formula, symmetry, case, method, electron effective mass m* [m0]
Li2PNO2, Cmc2_1, "+3% (010) biaxial strain, out-of-plane dimension fixed", DFT-PBEsol, 0.58